| crystal | space group | system | functional | remark | result |
|---|---|---|---|---|---|
| cubic Ba2SnTiO6 | Fm-3m | -2% biaxial strain in the (001) plane | PET-OMAD-S (machine-learned potential) | - | energy relative to the unstrained cell 10.96 meV/atom; mean in-plane stress, positive in tension -6.891 GPa |
| orthorhombic PdCuSn8 | C222 | -2.4% uniaxial strain along [100] | MACE-MPA-0 (machine-learned potential) | - | energy relative to the unstrained cell 2.094 meV/atom; uniaxial stress, positive in tension -1.144 GPa |
| rhombohedral Al2AsSb | R3m | +1.2% shear strain between [0001] and [1-100] | PBEsol+D3(BJ) | - | energy relative to the unstrained cell 0.329 meV/atom; shear stress 0.345 GPa |
| monoclinic YScTa2O8 | P2 | -1.6% uniaxial strain along [010] | MACE-MPA-0 (machine-learned potential) | - | energy relative to the unstrained cell 1.158 meV/atom; uniaxial stress, positive in tension -1.809 GPa |
| trigonal Ga4TeSe3 | P3m1 | +0.5% biaxial strain in the (0001) plane | PET-OMat-S+D3(BJ) (machine-learned potential) | - | energy relative to the unstrained cell 0.406 meV/atom; mean in-plane stress, positive in tension 0.498 GPa |
| cubic BaSrHfTiO6 | F-43m | +2.4% biaxial strain in the (110) plane | GGA-PBE | - | energy relative to the unstrained cell 12.68 meV/atom; mean in-plane stress, positive in tension 5.651 GPa |
| CdZnTe2 | R3m | +2% uniaxial strain along [11-20] | bond-order (force field) | - | energy relative to the unstrained cell 1.917 meV/atom; uniaxial stress, positive in tension 0.981 GPa |
| tetragonal MgZnO2 | P4/mmm | +3% uniaxial strain along [110] | GGA-PBE | - | energy relative to the unstrained cell 5.375 meV/atom; uniaxial stress, positive in tension 5.017 GPa |
| TiHf2O6 | C222 | +1.2% shear strain between [100] and [010] | GGA-PBEsol | - | energy relative to the unstrained cell 0.163 meV/atom; shear stress 0.201 GPa |
| InGaTeSe | Ima2 | +2% uniaxial strain along [100] | GGA-PBEsol | - | energy relative to the unstrained cell 2.162 meV/atom; uniaxial stress, positive in tension 1.314 GPa |
| β′-AgZn | - | +0.75% uniaxial strain along [110] | GGA-PBEsol | doubtful: the k-mesh, or the interpolation on it, may be too coarse | energy relative to the unstrained cell -0.963 meV/atom; uniaxial stress, positive in tension -1.015 GPa |
| monoclinic TaNb3P4 | C2 | -1.5% biaxial strain in the (001) plane | GGA-PBEsol | - | energy relative to the unstrained cell 10.60 meV/atom; mean in-plane stress, positive in tension -7.566 GPa |
| monoclinic TaNbO5 | Pm | +2% uniaxial strain along [001], other dimensions held | GGA-PBEsol | - | energy relative to the unstrained cell 5.392 meV/atom; uniaxial stress, positive in tension 6.567 GPa |
| cubic AlSb | F-43m | -3.6% biaxial strain in the (001) plane | LDA | - | energy relative to the unstrained cell 20.88 meV/atom; mean in-plane stress, positive in tension -3.426 GPa |
| GeSb2Te4 | - | sheet, +2% biaxial strain in its plane | PET-OMat-S (machine-learned potential) | - | energy relative to the unstrained cell 4.326 meV/atom; mean in-plane stress, positive in tension 1.452 N/m |
| hexagonal YSeH | P-6m2 | +2.4% uniaxial strain along [11-20], other dimensions held | r2SCAN+rVV10 | - | energy relative to the unstrained cell 5.027 meV/atom; uniaxial stress, positive in tension 4.064 GPa |
| monoclinic Pb3Ti2SnO9 | Pm | +1.6% uniaxial strain along [010] | GGA-PBE | - | energy relative to the unstrained cell 1.260 meV/atom; uniaxial stress, positive in tension 1.722 GPa |
| monoclinic ZrGeSi | C2/c | -1.2% uniaxial strain along [001] | PET-OMat-S (machine-learned potential) | - | energy relative to the unstrained cell 1.831 meV/atom; uniaxial stress, positive in tension -2.730 GPa |
| zinc-blende HgSe | - | -2.4% biaxial strain in the (111) plane | LDA | - | energy relative to the unstrained cell 8.945 meV/atom; mean in-plane stress, positive in tension -2.115 GPa |
| 2H-SnS2 | P-3m1 | -0.8% biaxial strain in the (0001) plane | PBE+D3 | - | energy relative to the unstrained cell 1.540 meV/atom; mean in-plane stress, positive in tension -1.200 GPa |
| monoclinic In2GaYN4 | Pm | -2% uniaxial strain along [001] | SevenNet-l3i5 (machine-learned potential) | - | energy relative to the unstrained cell 2.505 meV/atom; uniaxial stress, positive in tension -2.560 GPa |
| tetragonal PbSnSeTe | P4/mmm | +3% biaxial strain in the (001) plane, other dimensions held | LDA | - | energy relative to the unstrained cell 21.89 meV/atom; mean in-plane stress, positive in tension 3.692 GPa |
| tetragonal Au2ClBr | I41md | -1.2% biaxial strain in the (001) plane | GGA-PBE | - | energy relative to the unstrained cell 0.494 meV/atom; mean in-plane stress, positive in tension -0.180 GPa |
| trigonal B2NP | P3m1 | -0.5% uniaxial strain along [1-100] | BLYP | - | energy relative to the unstrained cell 0.292 meV/atom; uniaxial stress, positive in tension -1.859 GPa |